Compound  Symmetry  System  Theory  Remark  Result
GaAl4BN6  Cm  -  hybrid DFT (HSE06)  -  calculated lowest direct band-gap energy E_dir 5.053 eV
PtSi2  Fm-3m  -  hybrid DFT (HSE06)  -  formation enthalpy -0.51 eV atom⁻¹
CuAuSn  I4/mmm  +1% biaxial strain in the (001) plane  PET-OMAD-S (machine-learned potential)  without LO-TO splitting  highest optical phonon frequency at Γ 179 cm^-1
CaZnSSe  P-4m2  -  N12  doubtful  orientationally averaged effective hole mass (harmonic average) 1.477 m0
Mg2Cd2Zn2Se5S  C2  -  DFT (PBEsol)  -  V/N 24.8 Å^3/atom
Ba2Au  P-3m1  +3% shear, axes [11-20] and [0001]  vdW-DF2  without LO-TO splitting  highest optical phonon frequency at Γ 80 cm^-1
MgLuAlO4  Imma  -1% axial strain in the [010] direction  DFT (r2SCAN)  -  frequency of the lowest Γ-point optical mode (negative values denote imaginary frequencies) 73.01 cm^-1; average high-frequency dielectric constant 3.341; directionally averaged long-wavelength refractive index 1.828
MgTiCu4  Cmmm  -  DFT (r2SCAN)  -  formation enthalpy -0.08 eV atom⁻¹
ordered CuBr1.5Cl0.5  Pm  keeping the Ag2Br3Cl lattice  HSE06+D3(BJ)  -  net spin moment 0.33 μ_B/atom
NbNi  P4/nmm  -  HSE03  -  electronic DOS in a window of about ±0.4 eV centered on the Fermi energy 0.561 states/eV per atom
Co2AlGe2  P-3m1  ε_biax = +2% in the (0001) plane, all other strains zero  DFT (LDA)  -  electronic DOS in a window of about ±0.2 eV centered on the Fermi energy 0.363 states/eV per atom; strain energy per atom 10.87 meV per atom; direction-averaged in-plane stress σip (positive for tension) 6.291 GPa
Nb2CSi  P63/mmc  -  mBEEF  -  electronic DOS in a window of about ±0.2 eV centered on the Fermi energy 0.322 states/eV per atom